DFT-LDA gives a (100)-oriented tetragonal Mg3 Si2 surface (space group P4_32_12, No. 96) (10.4 Å slab) a vacuum work function of 3.79 eV.